DFT results

Within hybrid DFT (HSE06), Cu4 Fr3 Rb1 (Pmmm, #47) (-0.5% biaxial strain parallel to (001)) is found to have a computed electronic band gap of 0.00 eV.
Cu7Cd (Fm-3m) (+1.5% uniaxial strain along [001], other dimensions held) was studied in DFT (r2SCAN), where its computed electronic band gap equals 0.00 eV.